Ga4Pd2CaSrSi2 (space group C2) by HISS -> atomic volume 18.7 Å^3/atom
AgAu3 (space group Cmmm) by EAM (force field) -> atomic volume 16.9 Å^3/atom
Ba4SbS2 (space group Cmcm) by r²SCAN -> atomic volume 38.7 Å^3/atom
Ag4PtTi7 (space group C2/m) by EAM (force field) (remark: doubtful: it relaxed to a cell whose proportions differ from the given one's by over 8%) -> atomic volume 17.5 Å^3/atom
U2O2Cl5 (space group Cmmm) by GGA-PBEsol -> atomic volume 25.8 Å^3/atom
ordered Zn0.25Cd0.75Te (space group P1) by bond-order (force field) -> atomic volume 40.2 Å^3/atom
Zr2HfS2Se4 (space group Cm) by r²SCAN+D3(BJ) -> atomic volume 24.5 Å^3/atom
Ag2Nb3 (space group Fmmm) by GGA-PBEsol -> atomic volume 17.2 Å^3/atom
Al3BP3As (space group Pmm2) by r²SCAN -> atomic volume 18.7 Å^3/atom
Zn3AuPd5Mg3 (space group Imm2) by GGA-PBEsol -> atomic volume 14.7 Å^3/atom
BiI2Br (space group P1) by LDA -> atomic volume 37.1 Å^3/atom
MnNi3Te3Se (space group R3m) by r²SCAN -> atomic volume 21.6 Å^3/atom
W2Mo3S6Se4 (space group Cm) by rVV10 -> atomic volume 19.7 Å^3/atom
Pb4GeTe5 (space group I4) by r²SCAN -> atomic volume 33.7 Å^3/atom
KGeF2Cl (space group P21/m) by SevenNet-l3i5 (machine-learned potential) -> atomic volume 23.0 Å^3/atom
BiNi2Hf2Sb (space group C2/m) by rVV10 -> atomic volume 22.2 Å^3/atom
Ni6InSn (space group P-6m2) by GGA-PBEsol -> atomic volume 12.4 Å^3/atom
Ga2ZnSe4 (space group Fd-3m) by r²SCAN -> atomic volume 21.8 Å^3/atom
GaIn2Ag3Se6 (space group C2/m) by r²SCAN -> atomic volume 21.9 Å^3/atom
ZrPd2Al5 (space group I4/mmm) by r²SCAN -> atomic volume 15.8 Å^3/atom
AgCuCo8W2Nb4 (space group Fmmm) by GGA-PBEsol -> atomic volume 12.9 Å^3/atom
AlIn2CoIr2Ti3 (space group Amm2) by MACE-MPA-0 (machine-learned potential) -> atomic volume 16.0 Å^3/atom
SrTiF6 (space group Fm-3m) by r²SCAN -> atomic volume 19.7 Å^3/atom
ordered ZrTe0.5Se0.5 (space group Amm2) by BEEF-vdW -> atomic volume 22.3 Å^3/atom